Simulation summary

When a (010) thin film of Ag<sub>3</sub>MnF<sub>7</sub> (thickness: approx. 11 Å, indexing: ordered cell, substitution: Na for outermost Ag) is calculated with HSE, the largest single-site spin moment (m<sub>max</sub>) is 2.705 μB. We ran r²SCAN on a Ce substitutional on Ta in B-Ta<sub>2</sub>O<sub>5</sub> (1-in-12 replacement) and found that its largest single-site spin moment (m<sub>max</sub>) is 0.170 μB. We ran BLYP on the (100) facet of KMnCl<sub>3</sub> in #127 (film thickness 6.9 Å) (remark: not the ground state) and found that its largest single-site spin moment (m<sub>max</sub>) is 4.601 μB. When MgCeNi4 in F-43m is calculated with GGA-PBEsol (remark: doubtful: the moment doesn't fit the electron count, so bands are partly filled on this k-mesh), the largest single-site spin moment (m<sub>max</sub>) is 0.058 μB. We ran DD-PBE0 on Ca substituting for Y in orthorhombic LaYO3 in Pnma (1 in 8) (remark: doubtful: the run may have ended in a false, metastable or unconverged electronic or spin state) and found that its largest single-site spin moment (m<sub>max</sub>) is 0.232 μB. When NaCaCrH<sub>6</sub> in #216 is calculated with LDA, the largest single-site spin moment (m<sub>max</sub>) is 3.138 μB. We ran HSE on ZnMnAsO in #129 and found that its largest single-site spin moment (m<sub>max</sub>) is 4.011 μB. We ran DD-RSH-CAM on Br substituting for O (next to 2 Al and 1 V) in AlVO4 in Pnc2 (1 in 16) (remark: doubtful: differences from other cells or methods may come from unequal k-meshes, smearings or other settings) and found that its largest single-site spin moment (m<sub>max</sub>) is 0.830 μB. When Ir substituting for Ag in Ag2CO3 in P21/m (12.5% Ir) is calculated with r²SCAN (remark: doubtful), the largest single-site spin moment (m<sub>max</sub>) is 1.059 μB. When ScNi<sub>2</sub>AsO<sub>6</sub> in #146 is calculated with LDA, the largest single-site spin moment (m<sub>max</sub>) is 1.349 μB. When the (100) facet of Y<sub>2</sub>MnAsO<sub>8</sub> in #119 (film thickness 7.1 Å) is calculated with r2SCAN+rVV10, the largest single-site spin moment (m<sub>max</sub>) is 1.499 μB. We ran r2SCAN+rVV10 on K2MnSe2 in Ibam (remark: not the ground state) and found that its largest single-site spin moment (m<sub>max</sub>) is 4.415 μB.